LDA gives Au8S (space group F-43m) (remark: doubtful: it includes the strain energy of another functional's geometry) an energy relative to the Immm phase of 75.39 meV/atom.